Computed values

LiGeBO$_{3}$ in P$\bar{3}$, No. 147 was studied in HSE, where its formation energy from the elements equals -2.04 eV per atom.
Within r²SCAN, Nd2O2Te in I4/mmm is found to have a formation energy from the elements of -3.19 eV per atom.
CsVWO6 in P21/m was studied in r²SCAN, where its formation energy from the elements equals -2.39 eV per atom.
Within r2SCAN+rVV10, V$_{2}$OCl$_{2}$ in P$\bar{3}$m1, No. 164 is found to have a formation energy from the elements of -1.88 eV per atom.